{"formula": "tungstenite (tungsten disulphide)", "sg": "P6_3/mmc, no. 194", "case": "nitrogen-for-sulfur substitution paired with a niobium-for-tungsten substitution, 2H polytype, at the measured lattice, charge 0, atom: W with 1 N at 2.00 Å and 5 S at 2.40 to 2.43 Å, 2.0 Å from the defect", "xc": "r2SCAN ΔSCF", "remark": "such values missed their lab check, which had only other elements", "W 4f core-level shift relative to the perfect crystal [eV]": -0.15, "initial-state component of the tungsten 4f XPS chemical shift, referenced to the defect-free host [eV]": -0.13, "final-state term of the W 4f CLS (referenced to the defect-free bulk) [eV]": -0.02}